DFT results

4H-SiC (P63mc), N on C's site next to O on C's site, in its lowest form at each charge; DD-r²SCAN (remark: not checked against measurements); relaxation volume (charge -1, Fermi level at the valence band top): 4.9 Å³; relaxation volume (charge -1, Fermi level at the conduction band bottom): 4.5 Å³; slope of the formation energy with tensile biaxial strain in the (001) plane (charge -1, Fermi level at the valence band top): -250 meV/%; slope of the formation energy with tensile strain under uniaxial stress along [100] (charge -1, Fermi level at the valence band top, minimum over orientations): -162 meV/%; slope of the formation energy with tensile strain under uniaxial stress along [100] (charge -1, Fermi level at the valence band top, maximum over orientations): -56 meV/%
cubic BAs (F-43m), interstitial Fe; HSE06 (remark: a lower state may be missing; less sure for a partly filled d or f shell; this method missed its lab check); transition level above valence band (+1/0): 0.67 eV; transition level below conduction band (+1/0): 1.16 eV
amorphous Si3N4 surface with 4.3 NH2 nm⁻² and 4.3 NH nm⁻², reaction N-H* + Hf(NMe2)4 → N-Hf(NMe2)3* + HNMe2 (Hf(NMe2)4 = tetrakis(dimethylamido)hafnium) at a full inhibitor layer of 2,2,6,6-tetramethyl-3,5-heptanedione (enol) (bound by Hthd + NH2* → C11H19O2* + NH3; 1.7 per nm²), less one molecule per cell,, 1.16 nm² cell; r²SCAN+rVV10 (remark: not checked against measurements; its edge-sharing tetrahedra may be unusually reactive; one patch of a glass that a learned potential made; the reference layer relaxed to a lower form; the slab has a lower form); transition-state energy (relative to the separated reactants): -0.02 eV; activation barrier (from the adsorbed state): 1.03 eV; shift of the transition-state energy by the inhibitor (inhibited less uninhibited surface, each at its best site): 0.89 eV; reaction energy (from the separated reactants to the adsorbed products): -0.93 eV; reaction energy (from the separated reactants to the separated products): -0.40 eV
amorphous In-Ga-Zn oxide (In:Ga:Zn = 4:2:3), In atom (bonded to 6 O at 2.13 to 2.38 Å), defect-free, quenched sample 4; r²SCAN with semicore states (remark: such values missed their lab check, which had only other elements; a learned potential made the glass); quadrupole coupling C_Q of ¹¹⁵In: 253 MHz
Ca6Cu2Sn7 (C2/m), r2SCAN structure, axes b < c < a; PBEsol + Boltzmann transport with a constant mean free path (remark: the same calculation in r2SCAN missed its lab check; so anisotropic that a polycrystal's value can lie far from the mean); apparent carrier density from the size of the mean Hall coefficient at 295 K: 0.607 ×10²² cm⁻³; Hall mobility at 295 K per nm of mean free path: 3.59 cm²/(V s)
F on O's site in amorphous In-Ga-Zn oxide (In:Ga:Zn = 2:1:1), at an O site originally bonded to Zn at 1.91 Å, Zn at 1.95 Å, In at 2.18 Å, In at 2.28 Å; HISS (remark: a learned potential made the glass; not checked against measurements; one site in one model); reaction energy of filling the O vacancy (negative if favourable) (from ½F2, charge 0 when empty and +1 when filled, Fermi level at the conduction band minimum): -5.08 eV; reaction energy of filling the O vacancy (negative if favourable) (from ½F2, charge +2 when empty and +1 when filled, Fermi level at the conduction band minimum): -5.19 eV
L12 Ni3Ge, r2SCAN structure; r²SCAN + Boltzmann transport with a constant mean free path (remark: this method missed its lab check; the mean Hall coefficient's sign depends on the scattering that is assumed; the bands' parts of the mean Hall coefficient nearly cancel, so unequal scattering could change even its sign); ordinary weak-field Hall coefficient at 295 K (negative if electron-like): 0.900 ×10⁻¹⁰ m³/C
unsupported (111) nanosheet comprising 2 cationic layers of orthorhombic Pca21-HfO2, polar axis c, with 1 × (OH⁻ added on the positive face and H⁺ added on the negative face) per 45 Å² cell; r²SCAN+rVV10 (remark: not checked against measurements; sensitive to the arrangement of H); vacuum level at the polarization's positive face minus that at its negative face: 0.77 eV; change in ionisation energy from the bare film (from the bulk band edge, mean of both faces): -0.38 eV
Ge dangling bond (backed by two O and one Ge) with added F near the interface of GeO2 on Ge(001) (model 2), 1.2 Å into the amorphous GeO2 from interface 1; HISS (remark: one site in one model; the site was built around H, so may be tight; a lower structure may be missing; not checked against measurements); binding energy (positive if bound) relative to a free F atom (charge 0 before and after): 5.12 eV; binding energy (positive if bound) relative to a free F atom (Fermi level at the VBM of Ge): 4.37 eV; binding energy (positive if bound) relative to a free F atom (Fermi level at mid-gap of Ge): 4.83 eV; binding energy (positive if bound) relative to a free F atom (Fermi level at the CBM of Ge): 4.85 eV
the gas-phase reaction In(NEtMe)3 + H2O → In(NEtMe)2(OH) + HNEtMe; transition-state theory on r²SCAN-D4//PBE0-D3(BJ) (remark: not checked against measurements; the saddle lies below the separated products; the reactants first form a complex; the barrier from the reactants' complex may be much higher); log10 of the rate per molecule in s⁻¹ under 100 Pa of the co-reactant (400 °C): 6.4
α-Al2O3, As-for-Al substitution, charge +1, spin 1/2, about C3 symmetry, nucleus: O with 3 Al at 1.89 to 2.02 Å and 1 As at 2.00 Å, 2.0 Å from the atom with the most spin, mean of 3 alike; PBEsol on HSE06 geometries (remark: this charge is never the stable one); isotropic ¹⁷O hyperfine coupling a: -39.3 MHz; axial ¹⁷O hyperfine coupling b (A∥ = a + 2b): -13.6 MHz; net spin on the atom (in its Voronoi cell): 0.082 electrons
Si4O5N2-covered Si(001), model's 2 Si atoms bonded to two N, one H and one O in the amorphous Si4O5N2 in a stack; PBEsol on HSE06 geometries (remark: atoms' shifts narrowly missed their lab check; one small model of the interface; the frozen core made Si's shifts 12% too large in test molecules; includes this model's interface dipole); mean initial-state Si 2p binding-energy shift (relative to the mean line inside the Si): 0.97 eV; lowest initial-state Si 2p binding-energy shift (relative to the mean line inside the Si): 0.93 eV; highest initial-state Si 2p binding-energy shift (relative to the mean line inside the Si): 1.01 eV
the third transition state in the aqueous cleavage of the Si-O bond of Si(OH)2-O in the ring Si(OH)2O(Si(OH)2O)3 (a cluster model of SiO2) by HF2⁻, 3 further explicit waters, etchant at 1 mol/L, associative path; at this point: H transfer; ωB97M-V/SMD//B3LYP-D4; Si-O Wiberg bond order (bond to the leaving group): 0.41; intrinsic atomic orbital charge on the central Si: 1.92 e; intrinsic atomic orbital charge on the leaving O: -0.91 e
gas-phase formation of AlH(CH3)2 and CH3SiH2SiH3 from Al(CH3)3 and Si2H6 via ligand exchange; transition-state theory with Eckart tunneling on PBE0-D3(BJ)//ωB97X-D3(BJ) (remark: not checked against measurements); log10 of the rate constant in cm³ molecule⁻¹ s⁻¹ (100 °C, high-pressure limit): -25.5; log10 of the rate constant in cm³ molecule⁻¹ s⁻¹ (200 °C, high-pressure limit): -23.2; log10 of the rate constant in cm³ molecule⁻¹ s⁻¹ (300 °C, high-pressure limit): -21.7; log10 of the rate constant in cm³ molecule⁻¹ s⁻¹ (400 °C, high-pressure limit): -20.6
unsupported (110) nanosheet comprising 8 cationic layers of orthorhombic Pca21-ZrO2, polar axis c, with 3 HF taken up on each face per 37 Å² cell; r²SCAN+rVV10 (remark: not checked against measurements; sensitive to the arrangement of H; the k-mesh can miss a band edge); ionisation energy (mean of both faces): 7.90 eV; electron affinity (mean of both faces): 3.37 eV; theoretical band gap (counting any surface states): 4.53 eV
gas-phase reaction SnMe4 + NH3 → SnMe3(NH2) + CH4; transition-state theory on r²SCAN-D4//PBE0-D3(BJ) (remark: not checked against measurements; the barrier from the reactants' complex may be much higher); log10 of the rate per molecule in s⁻¹ under 100 Pa of the co-reactant (200 °C): -13.8; log10 of the rate per molecule in s⁻¹ under 100 Pa of the co-reactant (300 °C): -10.8; log10 of the rate per molecule in s⁻¹ under 100 Pa of the co-reactant (400 °C): -8.6